DFT results

Experiment gives unstrained CuZn (zhanghengite, Pm-3m) a density of 8.32 g/cm³ (calculated from X-ray cell). Experiment gives unstrained CuZn (β', B2, Pm-3m) a = 2.94 Å (phase below 450 °C).
Q: What does DFT-PBEsol give for β-brass (CuZn) in #221 (-1.5% biaxial strain in the (111) plane)?
A: The lattice constant a is 2.893 Å, the density is 8.843 g/cm³, the mean distance to the nearest neighbour is 2.492 Å, the shortest distance from Cu to its first shell of neighbours is 2.492 Å, the longest distance from Cu to its first shell of neighbours is 2.546 Å and the strain normal to the (111) plane is 0.921 %.